{"compound": "TiVPd", "space_group": "#129", "method": "r2SCAN meta-GGA", "number of electrons in occupied 3d states per Ti atom": 2.8, "occupied Ti 3d band center relative to the Fermi level [eV]": -1.84, "number of electrons in occupied 3d states per V atom": 4.0, "occupied V 3d band center relative to the Fermi level [eV]": -1.43, "number of electrons in occupied 4d states per Pd atom": 9.2, "occupied Pd 4d band center relative to the Fermi level [eV]": -3.58}
{"compound": "Ge2TeSe", "space_group": "Pm", "method": "r²SCAN+rVV10", "stiffness matrix element C11 [GPa]": 54.9, "stiffness matrix element C12 [GPa]": 41.2, "stiffness matrix element C13 [GPa]": 4.8, "stiffness matrix element C22 [GPa]": 99.0, "stiffness matrix element C23 [GPa]": 6.5, "stiffness matrix element C33 [GPa]": 115}
{"compound": "RbIrPoO₆", "space_group": "#149", "method": "r2SCAN meta-GGA", "avg. spin mag. moment per Ir (own + induced) [μ_B]": 2}
{"compound": "Mg₂PdZn", "space_group": "#63", "method": "r2SCAN meta-GGA", "number of electrons in occupied 4d states per Pd atom": 9.7, "occupied Pd 4d band center relative to the Fermi level [eV]": -3.30, "number of electrons in occupied 3d states per Zn atom": 10, "occupied Zn 3d band center relative to the Fermi level [eV]": -7.50}
{"compound": "Y₄Cu₃In", "space_group": "#166", "method": "r2SCAN meta-GGA", "Drude plasma energy ħΩ_p [eV]": 3.56, "rms band velocity at the Fermi level [×10⁵ m/s]": 4.00, "electrical resistivity times electron MFP [×10⁻¹⁶ Ω m²]": 17.0, "lowest free-carrier plasma energy [eV]": 3.48, "largest principal plasma frequency [eV]": 3.72, "product of bulk resistivity and mean free path (ρ_0λ) along the optimal axis [×10⁻¹⁶ Ω m²]": 15.9}
{"compound": "KLiAgBr3", "space_group": "P21/m", "method": "r²SCAN+rVV10", "ΔH_f [eV/atom]": -1.4}
{"compound": "Na₃Y₃NpTe₈", "space_group": "#166", "method": "r²SCAN+rVV10", "Bader volume averaged over Na sites [Å³]": 10.1, "Bader volume averaged over Y sites [Å³]": 16.4, "Bader volume averaged over Np sites [Å³]": 22.2, "Bader volume averaged over Te sites [Å³]": 48.9}
{"compound": "Cu₃(P₂O₇)₂", "space_group": "#2", "method": "r2SCAN meta-GGA", "saturation magnetization [T]": 0.048}